Computed values

compound, space group, case, functional, remark, result
AlScO₃, R3c, "(112̄0) facet, 10.1 Å thick film", PBEsol, -, average nearest-neighbor distance ⟨d_NN⟩ 1.898 Å; film thickness (nucleus to nucleus) 9.209 Å; shortest interatomic distance d_min 1.809 Å
NiAsP, Pca2₁, "(010) facet, 16.7 Å thick film", PBEsol, -, average nearest-neighbor distance ⟨d_NN⟩ 2.246 Å; film thickness (nucleus to nucleus) 14.73 Å; shortest interatomic distance d_min 2.178 Å
VNb₂CN₂, I4/mmm, "(110) facet, 8.6 Å thick film", r2SCAN, -, average nearest-neighbor distance ⟨d_NN⟩ 2.089 Å; film thickness (nucleus to nucleus) 6.861 Å; shortest interatomic distance d_min 2.048 Å
Zr₂Hf₃N₅, Immm, "(010) facet, 9.0 Å thick film", r2SCAN, -, average nearest-neighbor distance ⟨d_NN⟩ 2.181 Å; film thickness (nucleus to nucleus) 6.952 Å; shortest interatomic distance d_min 2.088 Å
MoPBr, P6₃mc, "2D form, layer count 1", PBE+D3(BJ), -, average nearest-neighbor distance ⟨d_NN⟩ 2.509 Å; distance between the outermost atomic planes 3.443 Å; unit cell dimension a 3.216 Å
NbTa₂C₃, I4/mmm, "(110) facet, 4.5 Å thick film", PBE, -, average nearest-neighbor distance ⟨d_NN⟩ 2.149 Å; film thickness (nucleus to nucleus) 2.319 Å; shortest interatomic distance d_min 2.137 Å
1T-TaSe₂, -, "2D form, 2-layer", PBE+D3(BJ), -, average nearest-neighbor distance ⟨d_NN⟩ 2.595 Å; distance between the outermost atomic planes 9.527 Å; average spacing between neighboring layers 6.171 Å
rutile RhO₂, -, "(110) facet, 12.7 Å thick film", r2SCAN, -, average nearest-neighbor distance ⟨d_NN⟩ 1.939 Å; film thickness (nucleus to nucleus) 11.99 Å; shortest interatomic distance d_min 1.892 Å
Ag₅Li₂, C2/m, "(001) facet, 8.6 Å thick film", PBE, -, average nearest-neighbor distance ⟨d_NN⟩ 2.769 Å; film thickness (nucleus to nucleus) 6.917 Å; shortest interatomic distance d_min 2.708 Å
CrPSe4, C2/m, "sheet, 2 layers", rev-vdW-DF2, -, average nearest-neighbor distance ⟨d_NN⟩ 2.290 Å; distance between the outermost atomic planes 10.18 Å; average spacing between neighboring layers 6.338 Å
HfTa2C3, Immm, "(010) surface, 9.0 Å film", PBEsol, -, average nearest-neighbor distance ⟨d_NN⟩ 2.160 Å; film thickness (nucleus to nucleus) 6.798 Å; shortest interatomic distance d_min 2.057 Å
MoNbN₂, P3m1, "(112̄0) facet, 7.3 Å thick film", PBE, -, average nearest-neighbor distance ⟨d_NN⟩ 2.103 Å; film thickness (nucleus to nucleus) 5.780 Å; shortest interatomic distance d_min 2.008 Å
Mg3Zn2O5, Immm, "(010) surface, 6.4 Å film", PBEsol, -, average nearest-neighbor distance ⟨d_NN⟩ 2.100 Å; film thickness (nucleus to nucleus) 4.325 Å; shortest interatomic distance d_min 2.074 Å
RuFe, Fd3̄m, "(001) facet, 5.5 Å thick film", PBEsol, not the ground state, average nearest-neighbor distance ⟨d_NN⟩ 2.456 Å; film thickness (nucleus to nucleus) 3.569 Å; shortest interatomic distance d_min 2.387 Å
tetragonal WSi₂, I4/mmm, "(110) facet, 6.9 Å thick film", PBE, -, average nearest-neighbor distance ⟨d_NN⟩ 2.542 Å; film thickness (nucleus to nucleus) 4.680 Å; shortest interatomic distance d_min 2.514 Å
TiGe₂, -, "(001) thin film, thickness ~11 Å, Si replacing the outermost Ti atoms", PBEsol, -, average nearest-neighbor distance ⟨d_NN⟩ 2.575 Å; distance between the outermost atomic planes 9.274 Å; separation between a replacement atom and the closest atom in the rest of the thin film 2.479 Å
AlGa₄P₅, I4̄, "(100) facet, 8.7 Å thick film", PBE, -, average nearest-neighbor distance ⟨d_NN⟩ 2.383 Å; film thickness (nucleus to nucleus) 8.992 Å; shortest interatomic distance d_min 2.278 Å
Ta₃Hf₂, C2/m, "(100) facet, 20.7 Å thick film", LDA, -, average nearest-neighbor distance ⟨d_NN⟩ 2.770 Å; film thickness (nucleus to nucleus) 18.92 Å; shortest interatomic distance d_min 2.681 Å
SnCuMn₂, Ama2, "(100) facet, 8.6 Å thick film", PBEsol, -, average nearest-neighbor distance ⟨d_NN⟩ 2.557 Å; film thickness (nucleus to nucleus) 6.907 Å; shortest interatomic distance d_min 2.448 Å
W₂Se₃S, Cm, "2D form, layer count 1", PBE+D3(BJ), -, average nearest-neighbor distance ⟨d_NN⟩ 2.471 Å; distance between the outermost atomic planes 3.453 Å; unit cell dimension a 6.501 Å; unit-cell parameter b 11.26 Å
Ru, -, "(111) thin film, thickness ~11 Å, Ir replacing the outermost Ru atoms", PBEsol, -, average nearest-neighbor distance ⟨d_NN⟩ 2.646 Å; distance between the outermost atomic planes 8.643 Å; separation between a replacement atom and the closest atom in the rest of the thin film 2.641 Å
CdInAlO4, R3m, "(11-20) surface, 6.6 Å film", PBEsol, -, average nearest-neighbor distance ⟨d_NN⟩ 1.963 Å; film thickness (nucleus to nucleus) 5.679 Å; shortest interatomic distance d_min 1.781 Å
L10 FePd, P4/mmm, "(110) surface, 9.6 Å film", PBE, -, average nearest-neighbor distance ⟨d_NN⟩ 2.615 Å; film thickness (nucleus to nucleus) 7.724 Å; shortest interatomic distance d_min 2.568 Å
NbSe₂, P6₃/mmc, "2D form, 2-layer", PBE+D3(BJ), -, average nearest-neighbor distance ⟨d_NN⟩ 2.594 Å; distance between the outermost atomic planes 9.706 Å; average spacing between neighboring layers 6.334 Å
NiCo₂Si₆, I4/mmm, "(100) facet, 3.8 Å thick film", PBEsol, -, average nearest-neighbor distance ⟨d_NN⟩ 2.277 Å; film thickness (nucleus to nucleus) 2.062 Å; shortest interatomic distance d_min 2.258 Å
BiNaTe₂, R3̄m, "(112̄0) facet, 9.0 Å thick film", PBE, -, average nearest-neighbor distance ⟨d_NN⟩ 2.987 Å; film thickness (nucleus to nucleus) 7.059 Å; shortest interatomic distance d_min 2.923 Å
V2AlC MAX phase, P63/mmc, "(10-10) surface, 5.0 Å film", PBE, -, average nearest-neighbor distance ⟨d_NN⟩ 2.160 Å; film thickness (nucleus to nucleus) 6.285 Å; shortest interatomic distance d_min 1.992 Å
half-Heusler PtTiGe, -, "(110) facet, 8.3 Å thick film", LDA, -, average nearest-neighbor distance ⟨d_NN⟩ 2.481 Å; film thickness (nucleus to nucleus) 6.258 Å; shortest interatomic distance d_min 2.453 Å
Zr₂Hf₃S₁₀, C2/m, "2D form, layer count 1", PBE+D3(BJ), -, average nearest-neighbor distance ⟨d_NN⟩ 2.548 Å; distance between the outermost atomic planes 2.931 Å; unit cell dimension a 3.631 Å; unit-cell parameter b 31.40 Å
GaInAsSb, R3m, "(112̄0) facet, 4.4 Å thick film", PBE, -, average nearest-neighbor distance ⟨d_NN⟩ 2.562 Å; film thickness (nucleus to nucleus) 3.192 Å; shortest interatomic distance d_min 2.443 Å
BiLa₄Sb, I4mm, "(100) facet, 7.0 Å thick film", PBE, -, average nearest-neighbor distance ⟨d_NN⟩ 3.320 Å; film thickness (nucleus to nucleus) 5.895 Å; shortest interatomic distance d_min 3.242 Å
rock-salt AlAs, Fm-3m, "(001) surface, 8.0 Å film", PBE, -, average nearest-neighbor distance ⟨d_NN⟩ 2.594 Å; film thickness (nucleus to nucleus) 5.496 Å; shortest interatomic distance d_min 2.531 Å